Calculated properties

Task: estimate the DD-RSH-CAM result for Cs2TeCl4I2 [I4/mmm, no. 139] (under 4.5 GPa).
Answer: calculated VBM–CBM gap 2.29 eV

Q: What does WC give for MgCdZn4Se4STe [P1, no. 1]?
A: The electron effective mass is 0.11 m₀.

Task: estimate the hybrid DFT (HSE06) result for NaBC [P-6m2].
Answer: volume 9.5 Å³/atom

Task: estimate the MACE-MPA-0 (machine-learned potential) result for NiAs-type AlP [P6_3/mmc, no. 194] (under 4 GPa).
Answer: frequency of the lowest Γ-point optical mode (negative values denote imaginary frequencies) 172.1 1/cm

Task: estimate the DFT (r2SCAN) result for TiAlO3 [R-3] (+1% biaxial strain in the (0001) plane, other dimensions held).
Answer: net spin moment 0.20 Bohr magnetons per atom

Q: What does EAM (force field) give for Zr8Fe3Ni [P422] (remark: doubtful: it relaxed to a cell whose proportions differ from the given one's by over 8%)?
A: The frequency of the lowest Γ-point optical mode (negative values denote imaginary frequencies) is 98.09 1/cm.

Task: estimate the MACE-MPA-0 (machine-learned potential) result for AgYAl [P63/mmc].
Answer: frequency of the lowest Γ-point optical mode (negative values denote imaginary frequencies) 45.40 1/cm

Q: What does DFT-LDA give for the zinc bismuth iodide ZnBiI [Cmcm, no. 63] (ε_[001] = +1.6%, uniaxial) (remark: without LO-TO splitting)?
A: The maximum zone-center phonon frequency (no LO-TO splitting) is 199 1/cm.